We ran WC on the (110) surface of AuCu (Pm-3m) (10.8 Å film) and found that its density of states N(E) averaged over approximately EF ± 0.2 eV is 0.343 states/eV per atom.
We ran MACE-MPA-0 (machine-learned potential) on Mn_Pd in L12 FePd3 (1/24 substitution) and found that its ΔE_sub is -0.1 eV.
When a nanosheet of PtSe2 (R-3m) (number of layers: 3) is calculated with r2SCAN+D3(BJ), the theoretical minimum direct band gap is 1.216 eV.
When Vac_C⁰ in Ge5C (P-3m1) (supercell size: 36 atoms, chemical potential limit: Ge-rich) is calculated with SevenNet-l3i5 (machine-learned potential) (remark: doubtful: it relaxed to a cell whose proportions differ from the given one's by over 8%), the formation energy E_f is 0.1 eV.
We ran PBEsol on CdZn2Se3 (P31m) and found that its volume per atom is 24 Å³/atom.
When Pd_Au (10-fold site) in Au2Cu2Sn (I4mm) (1/10 substitution) is calculated with r²SCAN, the a is 3.381 angstrom, the c is 14.26 angstrom, the average distance from the impurity site to the 10 nearest atoms is 2.707 angstrom and the volumetric strain based on volume per atom is -0.939 %.
When Ti2VO6 (P42/mnm) is calculated with LDA, the maximum spin magnetic moment on a single atom is 0.898 Bohr magnetons.
When the (11-20) Mn2SnF6 surface (P-31m) (8.3 Å thick film) is calculated with PBEsol+DMFT, the maximum long-time d-shell magnetic moment in the paramagnetic phase is 4.918 Bohr magnetons and the largest instantaneous d-shell magnetic moment is 4.926 Bohr magnetons.
We ran PET-OMat-S (machine-learned potential) on YNiSn (P-62m) and found that its softest optical mode frequency at q = 0 (negative if unstable) is 96.19 cm⁻¹.
When Ge substituting for Al (site 2 of 3) in Ru7CuAl6 (P4/mmm) (8.33% Ge) is calculated with BEEF-vdW, the density of states N(E) averaged over approximately EF ± 0.4 eV is 0.859 states/eV per atom.
We ran r²SCAN on H_i⁰ in ordered Mg0.25Cd0.75O (Cmmm) (32-site supercell) and found that its displacement d_max of the most displaced host atom is 0.358 angstrom.
We ran rVV10 on a nanosheet of MnS2O6F2 (P-3) (1L nanosheet) and found that its formation enthalpy is -1.5 eV atom⁻¹.